Calculated properties

According to r2SCAN, shear displacement by [001] across the (110) plane in nickel monoaluminide (NiAl) (space group Pm-3m, cubic) (2% in-plane biaxial compression) (remark: not checked against measurements) has an unstable SFE with out-of-plane relaxation only of 1412 mJ/m², a fraction of the full slip at which the generalized stacking fault energy peaks, relaxed only along the normal of 0.5 and a maximum restoring stress, relaxation along the plane normal only of 16.80 GPa. At the LAK on r2SCAN geometries level, a Zn atom (bonded to 4 O; 3.05 Å from the defect) at interstitial H (charge -1; as a hydroxyl; nearest metals In at 2.6 Å, In at 2.7 Å, In at 3.0 Å, Zn at 3.0 Å and In at 3.2 Å) in a-InGaZnO (In:Ga:Zn = 4:2:3) (remark: such values missed their lab check; a learned potential made the glass; metals trap two of the electrons, and in HSE06 such forms are almost never as stable as charge +1) shows a ⁶⁷Zn C_Q of -29.2 MHz. At the TASK on r2SCAN geometries level, 3C-SiC (F-43m) with In on 1.56% of the C sites (7.6×10²⁰ cm⁻³) (periodic array of neutral dopants, at the undoped r2SCAN lattice, no spin-orbit coupling) (remark: not checked against measurements) shows a host-core-aligned shift of the valence band maximum (VBM) with doping of -0.116 eV, a valence-band-edge spectral weight after doping of 87 %, a proportion of the VBM wavefunction residing on In of 0.6 %, an energy of the minority-spin valence band edge relative to the majority-spin edge of 0.010 eV, a ΔE_CBM (doped minus undoped, host cores aligned) of -0.001 eV and a spectral weight retained by the conduction band edge of 96 %. At the r2SCAN level, an O atom (bonded to 1 In, 2 Ga and 1 Zn; 2.87 Å from the defect) at an O vacancy holding one H (charge +1; as H on metal; the missing O was bonded to 2 In and 1 Ga; nearest metals Ga at 1.8 Å, In at 2.0 Å, In at 2.4 Å, Zn at 3.2 Å and Zn at 3.3 Å) in a-InGaZnO₄ (cooling rate 3 K/ps) (remark: such values missed their lab check; a learned potential made the glass) shows a ¹⁷O quadrupolar coupling constant C_Q of -0.92 MHz and an EFG asymmetry parameter η of 0.61.